DFT results

ωB97M-V/SMD//B3LYP-D4 with no outer waters predicts that aqueous-phase [BF4]− (tetrahedral, singlet) has a HOMO level of -12.628 eV, a LUMO eigenvalue (state may have diffuse character) of 0.812 eV, a continuum solvation energy of -236.3 kJ/mol and a dipole moment about the center of mass of 0.00 D.

ωB97M-V/SMD//B3LYP-D4 with no outer waters gives aqueous-phase [TiF3(OH)2]− (trigonal bipyramidal, singlet) a HOMO level of -11.092 eV, a LUMO eigenvalue (state may have diffuse character) of 0.707 eV, a continuum solvation energy of -252.1 kJ/mol and a dipole moment about the center of mass of 4.01 D.

ωB97M-V/SMD//B3LYP-D4 with no outer waters predicts that aqueous [Cu(C3H5NO2S)(H2O)]⁻ (distorted T-shaped, singlet, ligand bound by 1 amine N and 1 thiol S; ligand, in any protonation state: L-cysteinate) has a HOMO level of -7.467 eV, a LUMO eigenvalue (state may have diffuse character) of 0.647 eV, a continuum solvation energy of -363.9 kJ/mol and a dipole moment about the center of mass of 17.26 D.

ωB97M-V/SMD//B3LYP-D4 with no outer waters gives aqueous [Al(C6H5O)(H2O)5]²⁺ (octahedral, singlet, ligand bound by 1 phenolic O; ligand, in any protonation state: phenolate) a HOMO level of -8.557 eV, a LUMO eigenvalue (state may have diffuse character) of 0.337 eV, a continuum solvation energy of -947.0 kJ/mol and a dipole moment about the center of mass of 22.23 D.

ωB97M-V/SMD//B3LYP-D4 with no outer waters gives aqueous [Zn(NH2OH)(H2O)5]²⁺ (octahedral, singlet, ligand bound by 1 amine N, protonated at O on N; ligand, in any protonation state: hydroxylamine) (remark: a structure keeps a stray imaginary mode) a HOMO level of -11.294 eV, a LUMO eigenvalue (state may have diffuse character) of 0.426 eV, a continuum solvation energy of -867.9 kJ/mol and a dipole moment about the center of mass of 1.39 D.

ωB97M-V/SMD//B3LYP-D4 with no outer waters gives Y(HO2)(OH)(H2O)5⁺ (aq) (distorted dodecahedral, singlet, ligand bound by 1 O and 1 OH, protonated at coordinated O; ligand, in any protonation state: peroxide) a HOMO level of -9.677 eV, a LUMO eigenvalue (state may have diffuse character) of 0.448 eV, a continuum solvation energy of -401.8 kJ/mol and a dipole moment about the center of mass of 5.70 D.

ωB97M-V/SMD//B3LYP-D4 with no outer waters predicts that [VOCl2(OH)(H2O)2] in aqueous solution (distorted octahedral, singlet) has a HOMO level of -10.650 eV, a LUMO eigenvalue (state may have diffuse character) of -1.470 eV, a continuum solvation energy of -95.0 kJ/mol and a molecular dipole moment of 10.08 D.

ωB97M-V/SMD//B3LYP-D4 with no outer waters predicts that C3H2O4²⁻ in aqueous solution (singlet; ligand, in any protonation state: malonate) has a HOMO level of -9.178 eV, a LUMO eigenvalue (state may have diffuse character) of 1.145 eV, a continuum solvation energy of -908.0 kJ/mol and a dipole moment about the center of mass of 4.65 D.

ωB97M-V/SMD//B3LYP-D4 with no outer waters predicts that aqueous [Ni(HSO4)(H2O)5]⁺ (octahedral, triplet, ligand bound by 1 sulfuryl O, protonated at sulfuryl O; ligand, in any protonation state: sulfate) has a HOMO level of -10.680 eV, a LUMO eigenvalue (state may have diffuse character) of 0.387 eV, a continuum solvation energy of -516.2 kJ/mol and a dipole moment about the center of mass of 26.17 D.

ωB97M-V/SMD//B3LYP-D4 with no outer waters predicts that aqueous [ScCl2(H2O)5]⁺ (pentagonal bipyramidal, singlet) has a HOMO level of -10.056 eV, a LUMO eigenvalue (state may have diffuse character) of 0.365 eV, a continuum solvation energy of -440.5 kJ/mol and a dipole moment about the center of mass of 20.58 D.

ωB97M-V/SMD//B3LYP-D4 with no outer waters gives aqueous [VO2(C4H6O6)(H2O)3]⁺ (distorted octahedral, singlet, ligand bound by 1 carboxyl O, protonated at alcohol O ×2 and carboxyl O ×2; ligand, in any protonation state: L-tartrate) a HOMO level of -10.786 eV, a LUMO eigenvalue (state may have diffuse character) of -0.320 eV, a continuum solvation energy of -405.8 kJ/mol and a dipole moment about the center of mass of 16.64 D.

ωB97M-V/SMD//B3LYP-D4 with no outer waters predicts that aqueous C6H15NO3 (singlet, protonated at alcohol O ×3; ligand, in any protonation state: triethanolamine) has a HOMO level of -8.460 eV, a LUMO eigenvalue (state may have diffuse character) of 1.077 eV, a continuum solvation energy of -57.6 kJ/mol and a molecular dipole moment of 6.07 D.

ωB97M-V/SMD//B3LYP-D4 with no outer waters predicts that aqueous-phase [NiCl2(OH)(H2O)3]− (octahedral, triplet) has a HOMO level of -9.155 eV, a LUMO eigenvalue (state may have diffuse character) of 0.699 eV, a continuum solvation energy of -280.6 kJ/mol and a dipole moment about the center of mass of 6.89 D.

ωB97M-V/SMD//B3LYP-D4 with no outer waters gives aqueous-phase [Ni(C6H6NO6)(H2O)2]− (octahedral, triplet, ligand bound by 1 amine N and 3 carboxyl O; ligand, in any protonation state: nitrilotriacetate) a HOMO level of -9.097 eV, a LUMO eigenvalue (state may have diffuse character) of 0.709 eV, a continuum solvation energy of -390.0 kJ/mol and a dipole moment about the center of mass of 13.53 D.

ωB97M-V/SMD//B3LYP-D4 with no outer waters predicts that aqueous C3H3N2⁻ (singlet; ligand, in any protonation state: pyrazole) has a HOMO level of -8.296 eV, a LUMO eigenvalue (state may have diffuse character) of 1.529 eV, a continuum solvation energy of -266.8 kJ/mol and a dipole moment about the center of mass of 5.04 D.

ωB97M-V/SMD//B3LYP-D4 with no outer waters predicts that [Mn(SO4)(H2O)5] in aqueous solution (octahedral, sextet, ligand bound by 1 sulfuryl O; ligand, in any protonation state: sulfate) has a HOMO level of -9.227 eV, a LUMO eigenvalue (state may have diffuse character) of 0.468 eV, a continuum solvation energy of -353.0 kJ/mol and a molecular dipole moment of 29.14 D.

ωB97M-V/SMD//B3LYP-D4 with no outer waters gives aqueous [FeCl2(H2O)4] (octahedral, quintet) a HOMO level of -8.478 eV, a LUMO eigenvalue (state may have diffuse character) of 0.485 eV, a continuum solvation energy of -135.9 kJ/mol and a molecular dipole moment of 6.14 D.

ωB97M-V/SMD//B3LYP-D4 with no outer waters predicts that aqueous [Te(OH)6] (octahedral, singlet) has a HOMO level of -11.533 eV, a LUMO eigenvalue (state may have diffuse character) of -0.443 eV, a continuum solvation energy of -108.5 kJ/mol and a molecular dipole moment of 5.81 D.

ωB97M-V/SMD//B3LYP-D4 with no outer waters gives the dication [Y(H3SiO4)(H2O)7]²⁺ in water (dodecahedral, singlet, ligand bound by 1 O, protonated at O ×3; ligand, in any protonation state: silicate) a HOMO level of -10.938 eV, a LUMO eigenvalue (state may have diffuse character) of 0.301 eV, a continuum solvation energy of -891.0 kJ/mol and a dipole moment about the center of mass of 12.92 D.

ωB97M-V/SMD//B3LYP-D4 with no outer waters gives aqueous-phase [Sb(OH)6]− (octahedral, singlet) a HOMO level of -10.612 eV, a LUMO eigenvalue (state may have diffuse character) of 0.404 eV, a continuum solvation energy of -309.4 kJ/mol and a dipole moment about the center of mass of 3.66 D.

ωB97M-V/SMD//B3LYP-D4 with no outer waters gives [SnF6]2− in water (octahedral, singlet) a HOMO level of -12.109 eV, a LUMO eigenvalue (state may have diffuse character) of 0.541 eV, a continuum solvation energy of -820.1 kJ/mol and a dipole moment about the center of mass of 0.01 D.

ωB97M-V/SMD//B3LYP-D4 with no outer waters predicts that aqueous [Zn(C2H8N2)(OH)(H2O)2]⁺ (distorted trigonal bipyramidal, singlet, ligand bound by 2 amine N; ligand, in any protonation state: ethylenediamine) has a HOMO level of -10.001 eV, a LUMO eigenvalue (state may have diffuse character) of 0.605 eV, a continuum solvation energy of -322.3 kJ/mol and a dipole moment about the center of mass of 7.43 D.

ωB97M-V/SMD//B3LYP-D4 with no outer waters gives aqueous-phase [Ge(C2H3O2)(OH)4]− (trigonal bipyramidal, singlet, ligand bound by 1 carboxyl O; ligand, in any protonation state: acetate) a HOMO level of -10.156 eV, a LUMO eigenvalue (state may have diffuse character) of 0.738 eV, a continuum solvation energy of -271.8 kJ/mol and a dipole moment about the center of mass of 8.48 D.

ωB97M-V/SMD//B3LYP-D4 with no outer waters predicts that [Ge(C6H4O2)(OH)4]2− in water (octahedral, singlet, ligand bound by 2 phenolic O; ligand, in any protonation state: catecholate) has a HOMO level of -7.272 eV, a LUMO eigenvalue (state may have diffuse character) of 0.904 eV, a continuum solvation energy of -835.0 kJ/mol and a dipole moment about the center of mass of 4.78 D.